Calculated properties

Compound & Space group & Method & Result \\
\hline
CoMn₂B₂ & Cmmm, No. 65 & r²SCAN & permittivity at 633 nm (ε1) -0.64 \\
InZr₄N & P2/m, No. 10 & r²SCAN & permittivity at 633 nm (ε1) -0.58 \\
Co₄Fe₃Ge₂ & P3̄m1, No. 164 & r²SCAN & permittivity at 633 nm (ε1) 2.4 \\
Mn₂USi₂ & I4/mmm, No. 139 & r²SCAN & permittivity at 633 nm (ε1) 1.3; permittivity at 633 nm (ε2) 20 \\